First-principles data

compound, case, functional, Wiberg bond order from Mg to the ligand's sulfuryl O, WBI for the Mg–O_water bond
[Mg(SO4)(H2O)5] dissolved in water, "octahedral, singlet, ligand bound by 1 sulfuryl O; ligand, in any protonation state: sulfate", ωB97M-V/SMD//B3LYP-D4 with no outer waters, 0.11, 0.09